First-principles data

Task: estimate the r²SCAN result for hexagonal InTi3N2 (P63/mmc).
Answer: avg. Bader vol. (In) 24.4 Å³, avg. Bader vol. (Ti) 9.5 Å³ and avg. Bader vol. (N) 11.6 Å³

Task: estimate the r²SCAN result for orthorhombic Mg14SiBi (Amm2).
Answer: avg. Bader vol. (Mg) 16.7 Å³, avg. Bader vol. (Si) 40.6 Å³ and avg. Bader vol. (Bi) 46.6 Å³

Q: What does r²SCAN give for orthorhombic Sm3NS3 (Pnma)?
A: The avg. Bader vol. (Sm) is 17.8 Å³, the avg. Bader vol. (N) is 15.9 Å³ and the avg. Bader vol. (S) is 29.0 Å³.

Task: estimate the r2SCAN+rVV10 result for tetragonal Ni2VSe4 (P-42m).
Answer: avg. Bader vol. (Ni) 13.7 Å³, avg. Bader vol. (V) 10.2 Å³ and avg. Bader vol. (Se) 29.7 Å³